Simulation summary

Compound	System	Method	Remark	Ionisation energy (face near the dopants) [eV]	Ionisation energy (far face) [eV]	Electron affinity (face near the dopants) [eV]	Electron affinity (far face) [eV]	Theoretical band gap (counting any surface states) [eV]
free-standing HfO₂ slab (parent phase: monoclinic P21/c, orientation: (1̄11), cation layers: 6)	with 2 H2O taken up on each face, doped with 2 N for O and 1 O vacancy per 44 Å² cell, dopants in the outermost cation layer	r2SCAN+rVV10	not checked against measurements; sensitive to the arrangement of H; the k-mesh can miss a band edge	5.67	6.46	1.12	1.90	4.55